compound; system; theory; remark; result
hydroxylated anatase TiO2(001), with 4.7 terminal OH per nm²; "surface Ti atom (bonded to 6 O; 1.5 Å below the adsorbate-free surface's top heavy atom) beside the adsorbed product of the step O-Ti(OMe)3* + H2O → O-Ti(OH)(OMe)2* + MeOH (earlier: Ti(OMe)4 monomer binds at O-H and loses OMe as MeOH), coverage 0.78 per nm²"; PBEsol ΔSCF on r²SCAN+rVV10 geometries; "its lab check passed, but had no case like this; the real surface's full reconstruction is left out; its calibration, in a metal, may not carry over; the product may have lower forms; less sure for a transition metal in a compound"; Ti 2p3/2 BE (vs. E_vac of the adsorbate-free surface, one-point calibration to experiment) 463.06 eV
wurtzite GaN; Mn-N pair (Mn_Ga–N_i), charge +1, spin 2, about Cs symmetry, nucleus: Mn with 5 N at 1.83 to 2.03 Å, part of the defect and with the most spin; DD-PBE0 on HSE06 geometries; "transition-metal guests' couplings missed their lab check; a state with opposed spins is lower; not HSE06's ground state; the orbital term is left out, and may be large"; "⁵⁵Mn isotropic hyperfine coupling constant -73.2 MHz; ⁵⁵Mn anisotropic hyperfine coupling b (A∥ = a + 2b) -18.9 MHz"
lone Sn adatom on the Ru(0001)-(1×1)-H surface with H at the fcc sites; -; rev-vdW-DF2; the same calculation in r2SCAN+rVV10 missed its lab check on metal adatoms; adsorption energy relative to the free atom (negative = bound) -3.491 eV
surface-fluorinated monoclinic ZrO2(-111) (F coverage: 18.0 atoms/nm²); "reaction Zr* + 4 F* + 2 Zn(C2H5)2(g) → Zr vacancy + ZrF2(C2H5)2(g) + 2 ZnF(C2H5)(g) at a top Zr atom (originally bonded to 6 F; already out on the surface, 6.4 Å from its lattice site), with surface reconstruction, 1.33 nm² surface cell"; r²SCAN+rVV10; "this method missed its lab check on which materials etch; the surface has many rebuilt forms, and lower ones may exist; the surface is metastable, as it has a lower form"; overall reaction energy, normalised to the number of atoms removed 4.86 eV